Compound  Case  Method  E_vac − E_VBM [eV]
tetragonal TlInSe₂  (101)-oriented surface, film thickness 10.4 Å  DFT (PBEsol)  4.81